Calculated properties

With r²SCAN, we obtain for PbHgSSe (R-3m) a cell parameter a of 4.152 Å, a c lattice constant of 40.20 Å, a density ρ of 8.611 g/cm3 and an avg. NN distance rNN of 2.895 Å.